Task: estimate the r2SCAN result for lanthanum titanium vanadium oxide (La₂Ti₃VO₁₀) (I4̄m2, #119).
Answer: volume per atom 11.6 Å³ per atom

Task: estimate the r2SCAN result for the (100) surface of Ag2Zn2F7 (Fd-3m) (ending in 3 F (out of 5 F) over F).
Answer: vacuum work function 7.59 eV